formula	space group	case	method	remark	result
rhombohedral ordered NbGe₀.₅Sn₀.₅	R3̄m	at the lattice parameters of Pb₂GeSn	rev-vdW-DF2	-	density of states within about 0.2 eV of the Fermi energy 1.097 states/eV per atom
cubic W₇Ir	Pm3̄	-	optB88-vdW	doubtful	density of states within about 0.2 eV of the Fermi energy 0.645 states/eV per atom
TiRh2Al3	P4/mmm	-0.75% biaxial strain in the (001) plane	MS-PBEl	-	density of states within about 0.2 eV of the Fermi energy 0.404 states/eV per atom; elastic strain energy 1.024 meV/atom; direction-averaged in-plane stress σ_ip (positive for tension) -1.520 GPa
orthorhombic In₂Au₄SbBi	Fmmm	-	r2SCAN meta-GGA	doubtful	density of states within about 0.2 eV of the Fermi energy 0.432 states/eV per atom
SrRh2As2	I4/mmm	+2.4% uniaxial strain along [001]	DFT (PBEsol)	-	density of states within about 0.2 eV of the Fermi energy 0.557 states/eV per atom; elastic strain energy 1.508 meV/atom; tension-positive uniaxial stress 1.224 GPa
orthorhombic VPd	Pmma	[100] axis strained by +1.5%, remaining dimensions unchanged	HSE06 hybrid DFT	-	density of states within about 0.2 eV of the Fermi energy 0.937 states/eV per atom; ⟨v_F⟩ 3.672 10⁵ m/s; elastic strain energy 3.470 meV/atom; tension-positive uniaxial stress 4.821 GPa
orthorhombic VMoN	Imma	at the lattice parameters of TiMoN	HSEsol	-	density of states within about 0.2 eV of the Fermi energy 0.341 states/eV per atom
trigonal ordered Ge₀.₅Sn₀.₅S₁.₅Te₀.₅	P3m1	biaxially strained by -1% in the (0001) plane	TM	-	density of states within about 0.2 eV of the Fermi energy 0.311 states/eV per atom
monoclinic MoV₂N	C2/m	-	r2SCAN+SOC	-	density of states within about 0.2 eV of the Fermi energy 0.682 states/eV per atom; ⟨v_F⟩ 3.874 10⁵ m/s
tetragonal ordered MgZr₀.₅Ti₀.₅	P4mm	-	WC	-	density of states within about 0.2 eV of the Fermi energy 0.656 states/eV per atom; ⟨v_F⟩ 3.374 10⁵ m/s
In4NAs3	P3m1	at 6 GPa	HSE06 hybrid DFT	-	density of states within about 0.2 eV of the Fermi energy 0.049 states/eV per atom
tetragonal Y₃Ru₂Ni	P4/mmm	+2% (110) biaxial strain, out-of-plane dimension fixed	HSE06 hybrid DFT	-	density of states within about 0.2 eV of the Fermi energy 0.346 states/eV per atom; elastic strain energy 11.45 meV/atom; direction-averaged in-plane stress σ_ip (positive for tension) 4.464 GPa
orthorhombic Hf₃ZrCN₃	Pmm2	-	optB88-vdW	doubtful: the k-mesh, or the interpolation on it, may be too coarse	density of states within about 0.2 eV of the Fermi energy 0.299 states/eV per atom
tetragonal CoIn₂	I4/mcm	-	LDA (VWN)	doubtful	density of states within about 0.2 eV of the Fermi energy 0.738 states/eV per atom
cubic Mg₆ZnAl	Pm3̄	-	N12-SX	doubtful	density of states within about 0.2 eV of the Fermi energy 0.259 states/eV per atom
cubic copper germanide	Pm3̄m	-	r2SCAN meta-GGA	-	density of states within about 0.2 eV of the Fermi energy 0.297 states/eV per atom; ⟨v_F⟩ 10.28 10⁵ m/s; Drude ħω_p (rms average over x, y and z) 8.435 eV; ⟨ρλ⟩ (orientational average) 7.482 10⁻¹⁶ Ω m²
tetragonal Au₂NiIn	I4̄m2	at the lattice parameters of Au₂AgIn	r2SCAN+rVV10	-	density of states within about 0.2 eV of the Fermi energy 0.452 states/eV per atom; ⟨v_F⟩ 6.967 10⁵ m/s; largest single-site spin moment (m_max) 0.000 μB
rhombohedral Pb₅SiC₂	R3m	-	r2SCAN+rVV10	-	density of states within about 0.2 eV of the Fermi energy 0.233 states/eV per atom
hexagonal Ti₄GaGe	P6̄m2	at the lattice parameters of Ti₄GaSn	r2SCAN meta-GGA	-	density of states within about 0.2 eV of the Fermi energy 0.951 states/eV per atom
RhAg5	P4/mmm	-	HSE06 hybrid DFT	-	density of states within about 0.2 eV of the Fermi energy 0.321 states/eV per atom; DOS spin polarization near E_F -31.48 %; largest single-site spin moment (m_max) 1.326 μB
monoclinic ZnInCd₃	Cm	-	optB88-vdW	-	density of states within about 0.2 eV of the Fermi energy 0.372 states/eV per atom
delta-AuSn	-	-	GAM	-	density of states within about 0.2 eV of the Fermi energy 0.382 states/eV per atom; ⟨v_F⟩ 10.73 10⁵ m/s
rhombohedral Ti₄C₃	R3m	-	BEEF-vdW	-	density of states within about 0.2 eV of the Fermi energy 0.539 states/eV per atom
Zr5Zn	P4/mmm	-	DFT-LDA	-	density of states within about 0.2 eV of the Fermi energy 1.123 states/eV per atom